Calculated properties

Task: estimate the r2SCAN result for an O atom (bonded to 3 In and 1 Zn; 2.75 Å from the defect) at an O vacancy holding one H (charge -1; as H on metal; the missing O was bonded to 2 In and 1 Zn; nearest metals In at 2.0 Å, In at 2.1 Å, Zn at 2.7 Å, Zn at 3.5 Å and In at 3.6 Å) in a-InGaZnO4 at a low density of 5.53 g/cm³ (remark: such values missed their lab check; a learned potential made the glass; it may ionize in a larger cell; metals trap two of the electrons, and in HSE06 such forms are almost never as stable as charge +1).
Answer: quadrupole coupling C_Q of ¹⁷O -2.37 MHz and field-gradient asymmetry η 0.62